DFT-r2SCAN run on intermetallic WMoCo (Fddd, orthorhombic) finished: mean W Bader volume = 15.6 Å³, mean Mo Bader volume = 14.4 Å³, mean Co Bader volume = 11.7 Å³
r2SCAN+U run on FeCaTeO6 (P312, trigonal) finished: electron effective mass m* = 2.90 m₀
DFT-r2SCAN run on AuSbOS (P21, monoclinic) finished: ratio of bulk modulus to shear modulus = 2.44, longitudinal speed of sound = 1.94 km/s, shear wave velocity = 1.00 km/s, average sound velocity = 1.12 km/s, θ_Debye = 115 K, minimum phonon thermal conductivity = 0.26 W/m·K
r2SCAN+rVV10 run on HfK2I2Br4 (I4/mmm, tetragonal) finished: mean K Bader volume = 24.5 Å³, mean Hf Bader volume = 12.8 Å³, mean I Bader volume = 48.6 Å³, mean Br Bader volume = 39.2 Å³